First-principles data

With r2SCAN+rVV10, we obtain for initially bare amorphous HfO2, after adsorbing 2.5 HBr per nm² (1.20 nm² cell) (remark: a rebuilt layer, which a real surface needn't reach; one patch of a glass that a learned potential made) a mean Bader charge before the modification (surface Hf bonded to 1 Br of the added atoms) of 2.66 e, a mean Bader charge after the modification (surface Hf bonded to 1 Br of the added atoms) of 2.67 e, a mean length of the intact back bonds to O before the modification (surface Hf bonded to 1 Br of the added atoms) of 2.084 Å and a mean length of the intact back bonds to O after the modification (surface Hf bonded to 1 Br of the added atoms) of 2.129 Å.